Computed values

amorphous Al0.9Ga0.1O1.5/gallium nitride gate stack
functional: r2SCAN with hybrid band edges
remark: a learned potential made the glass; this method failed a lab check: barrier for electrons
conduction band discontinuity (Al0.9Ga0.1O1.5 relative to GaN): 2.338 eV

Ni3Sn4 (100)/calcium molybdate (101) contact
functional: r2SCAN+rVV10 with HSE06 band edges
remark: this method failed a lab check: a barrier's change between two metals on one substrate
electron barrier height: 1.04 eV
hole barrier height: 3.78 eV

ScRu on 6H-SiC(000-1)
functional: r2SCAN with HSE06 band edges
remark: this method failed its lab check
electron barrier height: 1.65 eV
hole barrier height: 1.26 eV

Pd3B on SiGe(001)
functional: r2SCAN with HSE06 band edges
remark: this method failed its lab check
electron barrier height: 0.79 eV
hole barrier height: 0.25 eV

δ-NbN (100)/CuScS2 (11-20) contact
functional: r2SCAN+rVV10 with HSE06 band edges
remark: this method failed a lab check: a barrier's change between two metals on one substrate
electron barrier height: 0.63 eV
hole barrier height: 1.22 eV

NiSi2(110) contact to Si(110) with aluminum substituted for silicon at the interface, 1.59×10¹⁴ per cm²
functional: HSE06
remark: an idealized interface; the same calculation in r2SCAN failed its lab check
Schottky barrier height for electrons: 0.42 eV
p-type Schottky barrier height: 0.73 eV

P6/mmm ThNi2(10-10) on R-3m RbNdSe2(10-11)
functional: r2SCAN+rVV10 with HSE06 band edges
remark: this method failed a lab check: a barrier's change between two metals on one substrate; 4f levels left out
electron barrier height: 0.52 eV
hole barrier height: 1.99 eV

tantalum disilicide–silicon (100) interface, with Zr segregated at the interface
functional: r2SCAN with HSE06 band edges
remark: this method failed its lab check
electron barrier height: 0.59 eV
hole barrier height: 0.53 eV

tantalum disilicide (10-10)/copper gallium diselenide (110) contact
functional: r2SCAN+rVV10 with HSE06 band edges
remark: this method failed a lab check: a barrier's change between two metals on one substrate
electron barrier height: 0.53 eV
hole barrier height: 0.83 eV

amorphous B2Si2O7/SiGe gate stack
functional: r2SCAN with hybrid band edges
remark: a learned potential made the glass; this method failed its lab check
conduction band discontinuity (B2Si2O7 relative to SiGe): 4.119 eV
valence band discontinuity (hole barrier): 5.427 eV

TiW (100) [bcc (100)]/tetragonal lead titanate (100) contact
functional: r2SCAN+rVV10 with HSE06 band edges
remark: this method failed a lab check: a barrier's change between two metals on one substrate
electron barrier height: 0.26 eV
hole barrier height: 2.60 eV

RhBi–3C-SiC (100) interface
functional: r2SCAN with HSE06 band edges
remark: this method failed its lab check
electron barrier height: 0.39 eV
hole barrier height: 1.83 eV